First-principles data

When the band of the O-H stretch of OH bonded to Hf and Si (one mode per cell) at the reacting site before the step O-Hf(OMe)3* + H2S → O-Hf(OMe)2(SH)* + MeOH (earlier: Hf(OMe)4 monomer binds at O-H and loses OMe as MeOH) on Q³ α-cristobalite SiO2(101) surface (4.9 SiOH nm⁻²) (supercell cross-section 1.6 nm²) is calculated with rev-vdW-DF2 (remark: such values missed their lab check in r2SCAN+rVV10), the harmonic normal-mode frequency is 3567 cm⁻¹.